First-principles data

An F atom (bonded to Cl, and to Mg of the surface; one of 2 alike) of intact adsorbed ClF3 on pristine MgO (100) facet (coverage 0.71 per nm²) was studied in r2SCAN ΔSCF on r2SCAN+rVV10 geometries (remark: its lab check passed, but had no case like this; at best metastable, as a reacted form is lower; less sure, as electrons probably drifted into a level that the hole pulls down), where its F 1s core ionization energy (relative to the vacuum level of the surface with no adsorbate, calibrated using one experimental peak) equals 689.03 eV.